Simulation summary

[r2SCAN meta-GGA] Pr4Si2O7Se3 (I4_1/amd, tetragonal): Se 4p PDOS per atom integrated over occupied states = 4.7, occupied Se 4p band center relative to the valence band maximum = -1.55 eV
[r2SCAN+U] MgCoF5 (Immm): absolute value of the nuclear quadrupole coupling constant of cobalt = 231 MHz, highest ν_NQR(Co) = 49.4 MHz
[r2SCAN+rVV10] C6H10CuN8O6 (P-1): pressure derivative of the band gap = 9.7 meV/GPa, computed bandgap volume deformation potential α_V = -0.17 eV, computed volume deformation potential of the minimum direct band gap = -0.10 eV, K = 17.4 GPa
[r2SCAN meta-GGA] Lu5Tc2O12 (C2/m, monoclinic): main component V_zz of the EFG tensor at Tc = 14.0 ×10²¹ V/m², EFG asymmetry parameter η at the Tc site = 0.04, absolute value of the nuclear quadrupole coupling constant of technetium = 43.7 MHz, highest ν_NQR(Tc) = 7.27 MHz
[HSE06 hybrid DFT] KNbS4 (C2/c): computed min. direct gap = 1.62 eV, computed E_g^SOC = 1.49 eV
[r2SCAN meta-GGA] marrite (AgPbAsS3): Pugh's ductility index (B/G) = 2.80, longitudinal wave velocity = 2.92 km s⁻¹, S-wave velocity V_S = 1.44 km s⁻¹, average elastic wave velocity v_m = 1.61 km s⁻¹, Debye characteristic temperature = 167 K, minimum lattice thermal conductivity = 0.39 W/m-K
[r2SCAN meta-GGA] Sr2MgZrS5 (Cmc21): Pugh's ductility index (B/G) = 1.54, longitudinal wave velocity = 4.54 km s⁻¹, S-wave velocity V_S = 2.68 km s⁻¹, average elastic wave velocity v_m = 2.97 km s⁻¹, Debye characteristic temperature = 308 K, minimum lattice thermal conductivity = 0.67 W/m-K
[r2SCAN meta-GGA] HfZrNb2Ge2 (I4mm): mean imaginary part of the interband dielectric function from 800 to 2500 nm = 32